First-principles data

DFT (r2SCAN) gives a B substitutional on Si in low cristobalite (SiO2) (dopant: B, 12.5%) a net spin moment of the cell of 1 μB and a largest spin moment on one atom of 0.223 μB.

PBEsol+U predicts that a P substitutional on O (next to 2 Zr) in orthorhombic Pb2ZrTiO6 (space group Pmm2, orthorhombic) (dopant: P, 16.7%) (remark: doubtful) has a net spin moment of the cell of 0.053 μB and a largest spin moment on one atom of 0.021 μB.

DFT (PBEsol) predicts that a Mo substitutional on Nb in ferroelectric LiNbO3 (1 in every 8 substituted) has a net spin moment of the cell of 0.998 μB.

DFT (PBE) predicts that a Cu substitutional on Mg in tetragonal CdMg2O3 (space group I-4m2, tetragonal) (dopant: Cu, 25%) has a net spin moment of the cell of 1 μB and a largest spin moment on one atom of 0.583 μB.